First-principles data

monoclinic hafnia, zirconium on the hafnium site next to sulfur on the oxygen site, charge -1, spin 1/2, on the O site with 3 Hf at a mean 2.08 Å, about C1 symmetry, nucleus: Hf with 6 O at 2.04 to 2.34 Å and 1 S at 2.37 Å, 4.47 Å from the atom with the most spin by DD-PBE0 on HSE06 geometries => Voronoi atomic spin population ρ 0.004 electrons
zinc-blende GaP [F-43m], Au on Ga's site, charge -1, spin 1/2, about Cs symmetry, nucleus: Au with 4 P at 2.40 to 2.42 Å, part of the defect, 2.42 Å from the atom with the most spin by r²SCAN on HSE06 geometries => Voronoi atomic spin population ρ 0.213 electrons